When NbP5O15 [C2] is calculated with r2SCAN (remark: without LO-TO splitting), the ω_max(Γ) is 1367 1/cm.
We ran r²SCAN+rVV10 on SrMg2As2 [P-3m1, trigonal] (remark: without LO-TO splitting) and found that its ω_max(Γ) is 276 1/cm.